DFT results

r2SCAN+D3(BJ)-ATM run on AlAs2Ga5P4(010) surface in No. 8, thickness t = 11.7 Å (remark: doubtful: it includes the strain energy of another functional's geometry) finished: surface energy = 0.9 J/m²
BEEF-vdW run on C6NbSi3Ti2 in No. 156, In incorporated on the Ti sublattice (site 1 of 2), 1/6 substitution finished: density of states within about 0.4 eV of the Fermi level = 0.197 states/eV per atom
DFT (LDA) run on CdGeK2Se4 in No. 121 finished: hole mass (harmonic mean over directions) = 0.908 m_e
DFT (r2SCAN) run on Cu2In3Mg3Rh(10-10) surface in No. 189, thickness t = 6.6 Å (remark: doubtful) finished: work function = 4.2 eV